Calculated properties

## organosilicate glass (SiCOH) with one methyl group to three Si (modelled as Si30C10O55H30), one CO2 molecule, at one cell's lowest site, centred 3.04 Å from the nearest atom of the undisturbed glass, closest contact O to H 2.82 Å
rev-vdW-DF2 on r2SCAN+rVV10 geometries results
remark: not checked against measurements; the glass is a bond-switching model
solution energy (from the free gas, negative if bound): -0.41 eV

## copper (Cu) in Fm-3m, No. 225, vacancy-trapped argon, Ar with 12 Cu in its coordination shell, energy to create the vacancy included, uptake from Ar gas
RPBE on rescaled r2SCAN geometries results
remark: not checked against measurements
solution energy (without zero-point energy): 5.82 eV
solution energy (with zero-point energy from r2SCAN): 5.85 eV

## nickel monosilicide (NiSi) in Pnma, No. 62, interstitial In (In_i)
r²SCAN results
remark: not checked against measurements; it pushes an atom of Ni off its site
solution energy (against bulk In): 3.84 eV

## BPSG (Si28B6P4O75 model, Si:B:P = 14:3:2), one HF molecule, lowest-energy site in one cell, centered 2.1 Å from the nearest atom of the pristine glass, shortest contact H–O 1.39 Å
r2SCAN on r2SCAN+rVV10 geometries results
remark: not checked against measurements; the glass is a bond-switching model; for the intact gas, which may also react with the glass
solution energy (from the free gas, negative if bound): -0.55 eV

## ordinary-density a-SiO2 constructed with a bond-switching algorithm, one Ar atom, lowest-energy site in one cell, centered 3.22 Å from the nearest atom of the pristine glass, shortest contact Ar–O 3.24 Å
r2SCAN on r2SCAN+rVV10 geometries results
remark: not checked against measurements; the glass is a bond-switching model
solution energy (from the free gas, negative if bound): -0.07 eV

## titanium disilicide (TiSi2) in Fddd, No. 70, Pt on the Ti site (Pt_Ti)
RPBE on r2SCAN geometries results
remark: not checked against measurements
solution energy (against bulk Pt and bulk Ti): 1.18 eV

## extra antimony atom in CH2-bridged organosilicate glass (SiCOH) with a CH2 bridge fraction of 0.25, q = +3 e, Fermi level in mid-gap, arithmetic mean over the global-minimum sites of the cells
DD-PBE0 on r2SCAN geometries results
remark: not checked against measurements; the glass is a bond-switching model
solution energy (against a free Sb atom): 6.22 eV

## TiN in Fm-3m, B trapped at a vacancy of N, B next to 6 Ti, including the vacancy's formation, B taken from α-rhombohedral B, removed N referred to the pure element
PBEsol on rescaled r2SCAN geometries results
remark: not checked against measurements
solution energy (without zero-point energy): 2.79 eV

## additional lanthanum atom in the amorphous Si3N4 matrix, q = +1 e, Fermi level in mid-gap, arithmetic mean over the global-minimum sites of the cells
r2SCAN+rVV10 on r2SCAN geometries results
remark: not checked against measurements; a learned potential made the glass; the guest binds to a flaw of the glass in some cells
solution energy (against bulk La): -2.41 eV
solution energy (against a free La atom): -6.63 eV

## Ir in Fm-3m, Li on Ir's site
optB86b-vdW on r2SCAN geometries results
remark: not checked against measurements
solution energy (against bulk Li): -0.38 eV

## glassy phosphosilicate network of composition Si32P4O74 with 0.125 P atoms per Si, one He atom, lowest-energy site in one cell, centered 2.95 Å from the nearest atom of the pristine glass, shortest contact He–O 2.96 Å
PBE0-D3(BJ) on r2SCAN+rVV10 geometries results
remark: not checked against measurements; the glass is a bond-switching model
solution energy (from the free gas, negative if bound): -0.05 eV

## additional gold atom in the amorphous Ta75Si25 matrix, largest-void insertion with ionic relaxation, mean of the per-site values
r²SCAN results
remark: not checked against measurements; a learned potential made the glass
solution energy (against bulk Au): 1.54 eV

## TaN in P-6m2, Ni on Ta's site, rich limits set by the pure elements or spontaneous vacancies, ignoring other compounds
RPBE on r2SCAN geometries results
remark: not checked against measurements
solution energy (Ta-rich, Ni from bulk Ni): 3.16 eV
solution energy (N-rich, Ni from bulk Ni): 1.27 eV

## an extra Mo atom in hydrogenated amorphous silicon carbonitride (SiCN:H) with 39% H, charge +1, Fermi level at mid-gap, mean over cells' lowest sites
r2SCAN+rVV10 on r2SCAN geometries results
remark: not checked against measurements; the glass is a bond-switching model; the glass settled further in some cells
solution energy (against bulk Mo): 3.64 eV
solution energy (against a free Mo atom): -2.35 eV

## hydrogenated amorphous silicon nitride (SiN:H) with 20% H (modelled as Si44N62H26), one CO2 molecule, at one cell's lowest site, centred 1.74 Å from the nearest atom of the undisturbed glass, closest contact O to H 1.97 Å
r2SCAN on r2SCAN+rVV10 geometries results
remark: not checked against measurements; the glass is a bond-switching model; for the intact gas, which may also react with the glass
solution energy (from the free gas, negative if bound): 0.78 eV

## copper dialuminide (CuAl2) in I4/mcm, No. 140, interstitial O (O_i), most favorable site, O 4-fold coordinated to Al, μ_O referenced to H2O consumed and H2 formed
RPBE on rescaled r2SCAN geometries results
remark: not checked against measurements
solution energy (without zero-point energy): -0.90 eV
solution energy (with zero-point energy from r2SCAN): -1.11 eV

## Ta4N3 in I4/mmm, No. 139, Al on the N site (Al_N), ordered alloy, lowest-energy inequivalent site
r²SCAN results
remark: not checked against measurements
solution energy (against bulk Al and N2): 7.73 eV

## additional rubidium atom in the amorphous SiO2 matrix, q = +1 e, Fermi level in mid-gap, arithmetic mean over the global-minimum sites of the cells
PBEsol on r2SCAN geometries results
remark: not checked against measurements; a learned potential made the glass
solution energy (against bulk Rb): -2.27 eV
solution energy (against a free Rb atom): -3.10 eV

## an extra Cu atom in amorphous Nb2O5, charge +1, Fermi level at mid-gap, mean over cells' lowest sites
r²SCAN results
remark: not checked against measurements; a learned potential made the glass; the glass settled further in some cells
solution energy (against bulk Cu): -0.23 eV
solution energy (against a free Cu atom): -4.13 eV

## additional gallium atom in the amorphous Ta2N matrix, largest-void insertion with ionic relaxation, mean of the per-site values
RPBE on r2SCAN geometries results
remark: not checked against measurements; a learned potential made the glass
solution energy (against bulk Ga): -0.10 eV

## additional copper atom in the amorphous Zr61Ni39 matrix, largest-void insertion with ionic relaxation, mean of the per-site values
PBEsol on r2SCAN geometries results
remark: not checked against measurements; a learned potential made the glass
solution energy (against bulk Cu): 0.12 eV

## TiAl3 in I4/mmm, Ru on Al's site, the lowest of the inequivalent sites
r²SCAN results
remark: not checked against measurements
solution energy (against bulk Ru and bulk Al): 0.34 eV

## additional ruthenium atom in the amorphous In2O3 matrix, q = -1 e, Fermi level in mid-gap, arithmetic mean over the global-minimum sites of the cells
HSE06 on r2SCAN geometries results
remark: not checked against measurements; a learned potential made the glass; charge or spin leaves the guest in some cells; an electronic state is unsure
solution energy (against a free Ru atom): -2.10 eV

## an extra Ba atom in organosilicate glass (SiCOH) with CH2 as a quarter of its bridges, charge 0, mean over cells' lowest sites
HSE06 on r2SCAN geometries results
remark: not checked against measurements; the glass is a bond-switching model
solution energy (against a free Ba atom): -1.71 eV